First-principles data

r²SCAN+rVV10 run on C32H22As2N4O2 (P-1) finished: carbon 2p occupation number per atom = 2.9, band center ε_2p − E_VBM of occupied C states = -4.47 eV, hydrogen 1s occupation number per atom = 0.7, band center ε_1s − E_VBM of occupied H states = -5.53 eV, arsenic 4s occupation number per atom = 0.9, band center ε_4s − E_VBM of occupied As states = -10.57 eV
r2SCAN run on Zr6NiSn2H10 (P-62c) finished: tin 5p occupation number per atom = 2.9, DOS-weighted average of E − EF over occupied Sn 5p states = -3.11 eV, hydrogen 1s occupation number per atom = 1.1, DOS-weighted average of E − EF over occupied H 1s states = -6.62 eV
r²SCAN+U run on orthorhombic Sr2VO4 finished: vanadium 3d occupation number per atom = 3.1, band center ε_3d − E_VBM of occupied V states = -4.22 eV, oxygen 2p occupation number per atom = 5.1, band center ε_2p − E_VBM of occupied O states = -4.18 eV
r2SCAN run on Y2Ni4Ge3Si (P-4m2) finished: yttrium 4d occupation number per atom = 2.2, DOS-weighted average of E − EF over occupied Y 4d states = -2.86 eV, nickel 3d occupation number per atom = 8.9, DOS-weighted average of E − EF over occupied Ni 3d states = -2.24 eV, germanium 4s occupation number per atom = 1.4, DOS-weighted average of E − EF over occupied Ge 4s states = -9.32 eV
r²SCAN+rVV10 run on RbKAu4As2 (I-4) finished: rubidium 4p occupation number per atom = 6.0, band center ε_4p − E_VBM of occupied Rb states = -12.07 eV, potassium 3p occupation number per atom = 6.0, band center ε_3p − E_VBM of occupied K states = -15.09 eV, gold 5d occupation number per atom = 9.6, band center ε_5d − E_VBM of occupied Au states = -4.35 eV
r²SCAN+rVV10 run on C15H20O3 (Cc) finished: carbon 2p occupation number per atom = 2.8, band center ε_2p − E_VBM of occupied C states = -4.84 eV, hydrogen 1s occupation number per atom = 0.7, band center ε_1s − E_VBM of occupied H states = -5.11 eV, oxygen 2p occupation number per atom = 4.4, band center ε_2p − E_VBM of occupied O states = -3.77 eV
r2SCAN run on Ca2MgPtO6 (C2/m) finished: platinum 5d occupation number per atom = 7.1, DOS-weighted average of E − EF over occupied Pt 5d states = -5.29 eV, oxygen 2p occupation number per atom = 5.1, DOS-weighted average of E − EF over occupied O 2p states = -2.59 eV
r2SCAN run on lanthanum scandate (I4/mcm) finished: lanthanum 5d occupation number per atom = 1.1, band center ε_5d − E_VBM of occupied La states = -2.29 eV, lanthanum 4f occupation number per atom = 0.2, band center ε_4f − E_VBM of occupied La states = -1.36 eV, scandium 3d occupation number per atom = 1.2, band center ε_3d − E_VBM of occupied Sc states = -2.35 eV
r2SCAN run on In3Sn4Bi (Pmn2_1) finished: indium 5s occupation number per atom = 1.3, DOS-weighted average of E − EF over occupied In 5s states = -4.82 eV, indium 5p occupation number per atom = 1.7, DOS-weighted average of E − EF over occupied In 5p states = -3.65 eV, tin 5s occupation number per atom = 1.5, DOS-weighted average of E − EF over occupied Sn 5s states = -6.91 eV
r2SCAN run on RhSbTe (Pca2_1) finished: rhodium 4d occupation number per atom = 8.4, band center ε_4d − E_VBM of occupied Rh states = -2.51 eV, antimony 5s occupation number per atom = 1.7, band center ε_5s − E_VBM of occupied Sb states = -9.18 eV, antimony 5p occupation number per atom = 3.1, band center ε_5p − E_VBM of occupied Sb states = -3.10 eV
r²SCAN+U run on cobalt carbonate (Cmcm) finished: cobalt 3d occupation number per atom = 7.2, band center ε_3d − E_VBM of occupied Co states = -2.49 eV, carbon 2p occupation number per atom = 1.4, band center ε_2p − E_VBM of occupied C states = -6.86 eV, oxygen 2p occupation number per atom = 4.8, band center ε_2p − E_VBM of occupied O states = -4.03 eV
r²SCAN+rVV10 run on Rb2Y2SnS6 (C2/m) finished: rubidium 4p occupation number per atom = 6.0, band center ε_4p − E_VBM of occupied Rb states = -10.02 eV, yttrium 4d occupation number per atom = 1.7, tin 5s occupation number per atom = 1.1, band center ε_5s − E_VBM of occupied Sn states = -7.24 eV, tin 5p occupation number per atom = 1.9